* Si<sub>0.5</sub>Ge<sub>0.5</sub>(100)-2×1 with one Cl saturating the dangling bond of each dimer atom, etch step (*Ge)(*Si)GeCl2 → the surface without it + GeCl2(g) (GeCl2 leaving; once the site has reacted with 1 HCl), at the Ge that starts bonded to Cl at 2.17, Cl at 2.18, Si at 2.41 and Ge at 2.45 Å, whose 2.41 Å bond breaks, whose 2.45 Å bond breaks, 1.22 nm² cell: RPBE//r²SCAN+rVV10 (remark: r2SCAN+rVV10 missed its lab check on barriers; includes the strain of a crowded layer; one random arrangement of the alloy) activation energy E<sub>a</sub> 1.13 eV, reverse activation energy from an intermediate 0.73 eV, effective barrier (largest energy rise from an earlier to a later state along the pathway, including desorption) 1.13 eV